HSE06 (partly with r2SCAN force constants) + T-matrix and Boltzmann transport run on zinc-blende InAs (F-43m), Fe on In's site, neutral, 5 unpaired electrons, 1e20 defects/cm³ (remark: the same calculation in r2SCAN missed its lab check; leaves out scattering by the defect's spin or reorientation) finished: lattice thermal conductivity κL at 300 K in the mass-only approximation for defect scattering = 23.8 W/m·K, LTC at 300 K with the defect modelled solely by changes in interatomic force constants = 22.6 W/m·K
DD-r2SCAN run on C (Fd-3m), B on C's site next to Mg on C's site, in its lowest form at each charge finished: Ω_rel at q = 0 = 10.8 Å^3, biaxial strain coefficient of the defect formation energy ((001) plane, tensile positive), lowest value over all orientations, charge state 0 = -614 meV/%, maximum dE_f/dε over defect orientations for biaxial tensile strain in the (001) plane, charge state 0 = -542 meV/%, lowest slope of formation energy vs. tensile strain among defect orientations, uniaxial stress along [110], charge 0 = -350 meV/%, rate of change of the formation energy with uniaxial-stress tensile strain along [110], q = 0, highest value over orientations = -258 meV/%
r2SCAN+rVV10 run on FSG dielectric (SiOF) with [F] = 7 at.% (Si36F8O68), reaction Si-O + H2O → Si-OH + H-O of one molecule with one Si-O bond, for one representative 1.62 Å Si–O bond, attacked Si coordinated by 4 O, leaving O by 2 Si, Si–O–Si angle 150° (remark: barely checked against measurements; the glass is a bond-switching model; probably about 0.2 eV too low, to judge by coupled cluster on molecules) finished: relative TS energy ΔETS (w.r.t. the gas-phase reactant and guest-free glass) = 1.28 eV, activation energy relative to the molecule's lowest-energy state next to the bond = 1.78 eV
DFT (PBEsol) run on non-polar orthorhombic (Pbcn) HfO2 with uncompensated vacancies on 3.12% of the O sites, stress-free, Hf32O62 cell (remark: not checked against measurements) finished: shortest pseudocubic lattice parameter = 4.920 Å, intermediate axis length of the pseudocubic unit cell = 5.179 Å, longest pseudocubic lattice constant = 5.675 Å